crystal	symmetry	system	functional	result
RbGdTe4 (100)	P4/nbm, tetragonal	13.5-Å-thick slab	PBEsol	net magnetic moment μ 1.17 Bohr magnetons per atom
Ni3Cu3S8	R-3m, rhombohedral	gold incorporated on the copper sublattice (6-fold site), 1 out of 6	rev-vdW-DF2	density of states within about 0.4 eV of the Fermi energy 0.646 states/eV per atom